With RPBE, we obtain for the Σ13 (320)[001] symmetric tilt grain boundary in fcc Cu (pulled along its normal at 0 K with the lateral lattice held, 50-site bicrystal 3.6 Å across at its narrowest with boundaries 13 Å apart) (remark: not checked against measurements) an ideal tensile strength change with respect to the single crystal strained the same way in a minimal cell of -21.4 %.